First-principles data

methylated amorphous SiO2 (a model of SiOCH), with 2.8 Si-CH3 and 1.4 OH per nm², bis(acetylacetonato)dicarbonylruthenium adsorbed on a full inhibitor layer of (dimethylamino)trimethylsilane (bound by SiMe3(NMe2) + H* → SiC3H9* + C2H7N; 0.7 per nm²), 1.45 nm² cell by transition-state theory on HSE06-D3(BJ)//r²SCAN+rVV10 (remark: not checked against measurements; one patch of a glass that a learned potential made; the slab may have a lower form; with estimated vibrations) => Arrhenius desorption activation energy of the intact molecule at 250 °C 0.97 eV, common logarithm of k_des in s⁻¹ for the molecularly adsorbed species leaving intact at 150 °C 7.1, common logarithm of k_des in s⁻¹ for the molecularly adsorbed species leaving intact at 250 °C 9.3, common logarithm of k_des in s⁻¹ for the molecularly adsorbed species leaving intact at 350 °C 10.8
a-Si3N4 slab terminated by NH2 (4.3 nm⁻²) and NH (4.3 nm⁻²), MoCl5 adsorbed on a full inhibitor layer of CF3COOH (bound by CF3COOH + NH2* → C2O2F3* + NH3; 3.4 per nm²), less one molecule per cell,, supercell area of 1.16 nm² by transition-state theory on r²SCAN+rVV10 (remark: not checked against measurements; one patch of a glass that a learned potential made; the slab has a lower form; with estimated vibrations) => Arrhenius desorption activation energy of the intact molecule at 400 °C 1.11 eV, log₁₀ of the Arrhenius prefactor for desorption of the intact molecule, in s⁻¹, at 400 °C 18.1, common logarithm of k_des in s⁻¹ for the molecularly adsorbed species leaving intact at 250 °C 7.4, common logarithm of k_des in s⁻¹ for the molecularly adsorbed species leaving intact at 400 °C 9.8, common logarithm of k_des in s⁻¹ for the molecularly adsorbed species leaving intact at 550 °C 11.3
clean Ru(0001), RuO4 adsorbed on a full inhibitor layer of methanesulfonic acid (bound by MeSO3H → CH3SO3* + ½ H2; 5.7 per nm²), supercell area of 1.57 nm² by transition-state theory on r²SCAN+rVV10 (remark: not checked against measurements; each molecule is taken to wait as the bound ion; the adsorbed precursor is ionized, so this holds only at about one per cell; with estimated vibrations) => Arrhenius desorption activation energy of the intact molecule at 250 °C 1.52 eV, log₁₀ of the Arrhenius prefactor for desorption of the intact molecule, in s⁻¹, at 250 °C 15.4, common logarithm of k_des in s⁻¹ for the molecularly adsorbed species leaving intact at 150 °C -2.7, common logarithm of k_des in s⁻¹ for the molecularly adsorbed species leaving intact at 250 °C 0.8, common logarithm of k_des in s⁻¹ for the molecularly adsorbed species leaving intact at 350 °C 3.1
OH-terminated amorphous Al2O3 (7.2 OH nm⁻²), MoCl5 adsorbed on a full inhibitor layer of (dimethylamino)dimethyl(octyl)silane (bound by SiMe2(nOct)(NMe2) + H* → SiC10H23* + C2H7N; 2.7 per nm²), less one molecule per cell,, supercell area of 1.11 nm² by transition-state theory on r²SCAN+rVV10 (remark: not checked against measurements; energies may be too low, as the slab itself rearranged; it binds more strongly between the inhibitors; one patch of a glass that a learned potential made; rates may be too high at low temperature; the slab has a lower form; with estimated vibrations) => Arrhenius desorption activation energy of the intact molecule at 400 °C 0.72 eV, log₁₀ of the Arrhenius prefactor for desorption of the intact molecule, in s⁻¹, at 400 °C 16.5, common logarithm of k_des in s⁻¹ for the molecularly adsorbed species leaving intact at 250 °C 9.6, common logarithm of k_des in s⁻¹ for the molecularly adsorbed species leaving intact at 400 °C 11.1, common logarithm of k_des in s⁻¹ for the molecularly adsorbed species leaving intact at 550 °C 12.1
amorphous HfO2 with 6.7 OH per nm², tetrakis(dimethylamido)hafnium adsorbed on a full inhibitor layer of trichloro(propyl)silane (bound by Si(nPr)Cl3 + H* → SiC3H7Cl2* + HCl; 2.5 per nm²), 1.19 nm² cell by transition-state theory on r²SCAN+rVV10 (remark: not checked against measurements; one patch of a glass that a learned potential made; with estimated vibrations) => Arrhenius desorption activation energy of the intact molecule at 250 °C 0.79 eV, log₁₀ of the Arrhenius prefactor for desorption of the intact molecule, in s⁻¹, at 250 °C 19.1, common logarithm of k_des in s⁻¹ for the molecularly adsorbed species leaving intact at 150 °C 9.7, common logarithm of k_des in s⁻¹ for the molecularly adsorbed species leaving intact at 250 °C 11.5, common logarithm of k_des in s⁻¹ for the molecularly adsorbed species leaving intact at 350 °C 12.7
clean W(110), HfCl4 adsorbed on a full inhibitor layer of benzaldehyde (bound by benzaldehyde → C7H5O* + ½ H2; 2.0 per nm²), supercell area of 1.48 nm² by transition-state theory on optB88-vdW//r²SCAN+rVV10 (remark: not checked against measurements; the inhibitors move aside, over an unknown barrier; with estimated vibrations) => Arrhenius desorption activation energy of the intact molecule at 250 °C 1.24 eV, common logarithm of k_des in s⁻¹ for the molecularly adsorbed species leaving intact at 150 °C 3.5, common logarithm of k_des in s⁻¹ for the molecularly adsorbed species leaving intact at 250 °C 6.4, common logarithm of k_des in s⁻¹ for the molecularly adsorbed species leaving intact at 350 °C 8.3
clean Mo(110), diethyl sulfide adsorbed, supercell area of 1.12 nm² by transition-state theory on rev-vdW-DF2//r²SCAN+rVV10 (remark: this method missed its lab check on desorption) => Arrhenius desorption activation energy of the intact molecule at 250 °C 2.05 eV, common logarithm of k_des in s⁻¹ for the molecularly adsorbed species leaving intact at 150 °C -7.2, common logarithm of k_des in s⁻¹ for the molecularly adsorbed species leaving intact at 250 °C -2.5, common logarithm of k_des in s⁻¹ for the molecularly adsorbed species leaving intact at 350 °C 0.7, common logarithm of k_des in s⁻¹ for the molecularly adsorbed species leaving intact at 450 °C 2.9